Simulation summary

Formula & Symmetry & System & Method & Remark & E_vac − E_CBM [eV] & observed \\
\hline
(01-12)-oriented huntite-type yttrium gallium borate surface & - & O-terminated, with GaBO (out of YGaB2O2), O and O beneath, from the bulk band edges & r²SCAN & - & 2.1 & - \\
(110)-oriented AlGaCu2S4 surface & No. 82 & CuGaS2-terminated, with CuAlS2 beneath, from the bulk band edges & r²SCAN & - & 3.7 & - \\
(10-10)-oriented zinc sulphide surface & No. 156 & terminated by ZnS (out of Zn3S3), with Zn2S2 beneath, from the bulk band edges & r²SCAN & - & 3.6 & ZnS (phase not stated): electron affinity 3.9 eV (300 K) \\
(01-11)-oriented trigonal selenium surface & No. 152 & terminated by half a layer of Se, with Se and Se beneath, from the bulk band edges & r2SCAN+rVV10 & - & 4.1 & Se (P3121): electron affinity 3.7 eV \\
(001)-oriented monoclinic praseodymium aluminum borate surface & - & O-terminated, with O and Al beneath, from the bulk band edges & HSE & 4f levels left out & 1.8 & - \\
(110)-oriented wurtz-stannite copper zinc silicon sulfide surface & - & ZnS-terminated, with CuS beneath, from the bulk band edges & r²SCAN & - & 3.2 & - \\
(001)-oriented HgAg2SiSe2S2 surface & No. 5 & terminated by half a layer of Hg, with Se beneath, from the bulk band edges & r²SCAN & - & 4.7 & - \\
(100)-oriented Th2S3-type titanium(III) oxide surface & No. 62 & O-terminated, with Ti beneath, from the bulk band edges & r2SCAN+U & - & 3.8 & - \\
(210)-oriented δ-yttrium pyrosilicate surface & No. 62 & O-terminated, with O and O beneath, from the bulk band edges & HSE & - & 1.8 & - \\
(100)-oriented PtCeBa2O6 surface & No. 225 & CePtO4-terminated, with O beneath, from the bulk band edges & r²SCAN & - & 3.0 & - \\
YAM (YAM) & - & (001) surface plane, O-terminated, with O and Y beneath, from the bulk band edges & r²SCAN & - & 1.4 & - \\
(010)-oriented Ga2MgF6 surface & No. 15 & terminated by 2 F, with 2 F and Mg beneath, from the bulk band edges & HSE & - & 3.1 & - \\
(001)-oriented titanium trisulfide surface & No. 11 & terminated by 2 S, with Ti beneath, from the bulk band edges & r2SCAN+rVV10 & - & 5.1 & - \\
(01-12)-oriented Ru3TiBa4O12 surface & No. 166 & BaO-terminated, with BaO2 beneath, from the bulk band edges & r²SCAN & - & 2.5 & - \\
(10-11)-oriented HfPdF6 surface & No. 148 & terminated by half a layer of Pd, with F beneath, from the bulk band edges & r²SCAN & - & 5.8 & - \\
(211)-oriented Au3Y3Sb4 surface & No. 220 & Au-terminated, with Sb beneath, from the bulk band edges & r²SCAN & - & 4.4 & - \\
(010)-oriented bismuth trifluoride surface & No. 62 & F-terminated, with BiF beneath, from the bulk band edges & HSE & - & 3.1 & - \\
(20-1)-oriented Ga2Ag2TeS3 surface & No. 5 & S-terminated, with Ga beneath, from the bulk band edges & HSE & - & 4.3 & - \\
Ba5As4 & Cmce & (001) surface, ending in 2 Ba over As, from the bulk band edges & HSE & - & 1.0 & - \\
(001)-oriented RuSrO4 surface & No. 88 & terminated by 2 O, with SrRu beneath, from the bulk band edges & HSE & - & 4.3 & - \\
(0001)-oriented Lu4Ba3O9 surface & No. 155 & Lu-terminated, with 3 O beneath, from the bulk band edges & HSE & - & -2.0 & - \\
NaInI4 & P21/c & (010) surface, ending in 2 I (out of 3 I) over I, In, I (out of 3 I) and 2 Na, from the bulk band edges & HSE & - & 3.9 & - \\
(10-1)-oriented CoCa5O6 surface & No. 12 & CoCa5O6-terminated, with CoCa5O6 beneath, from the bulk band edges & r2SCAN+U & - & 0.9 & - \\
(001)-oriented Ba2MnP2O8 surface & No. 14 & O-terminated, with Ba and PO2 beneath, from the bulk band edges & HSE & - & 0.0 & - \\